Computed values

Formula, Symmetry, Theory, "Near-Fermi-level density of states (DOS, window half-width ≈ 0.4 eV) [states/eV per atom]"
tetragonal Ba3ZrTi2Se9, "P4mm, tetragonal", PBE, 0.262